{"formula": "amorphous Si3N4 surface with 4.3 NH2 nm⁻² and 4.3 NH nm⁻²", "case": "reaction SiMe3(NHSiMe3) → hmds* + H* (by N-H scission, opening one of the surface's Si-N bonds; SiMe3(NHSiMe3) = hexamethyldisilazane), 1.16 nm² cell, gas at 10 Pa", "xc": "transition-state theory on HSE06-D3(BJ)//r2SCAN+rVV10", "remark": "r2SCAN+rVV10 missed its lab check on sticking probabilities; its edge-sharing tetrahedra may be unusually reactive; one patch of a glass that a learned potential made; the product can fall back, so it assumes a further step that takes 1 s; the saddle covers only part of the step; the slab has a lower form; with estimated vibrations", "log10 of the net rate per site in s⁻¹, ignoring competing reactions (150 °C)": -17.8, "log10 of the net rate per site in s⁻¹, ignoring competing reactions (250 °C)": -15.9, "log10 of the net rate per site in s⁻¹, ignoring competing reactions (350 °C)": -16.0, "log10 of the net rate per site in s⁻¹, ignoring competing reactions (450 °C)": -16.2}
{"formula": "W (110), bare", "case": "reaction C4H9* + H2O → C4H10 + OH* at a full inhibitor layer of butanethiol (bound by BuSH → C4H9* + S* + ½ H2; 2.7 per nm²), 1.48 nm² cell, gas at 10 Pa", "xc": "transition-state theory on rev-vdW-DF2//r2SCAN+rVV10", "remark": "r2SCAN+rVV10 missed its lab check on layers' densities and losses; includes a rearrangement of the surface; the loss may only thin the layer", "log10 of the net rate per site in s⁻¹, ignoring competing reactions (150 °C)": -4.4, "log10 of the net rate per site in s⁻¹, ignoring competing reactions (250 °C)": -3.2, "log10 of the net rate per site in s⁻¹, ignoring competing reactions (350 °C)": -2.5, "log10 of the net rate per site in s⁻¹, ignoring competing reactions (450 °C)": -1.9}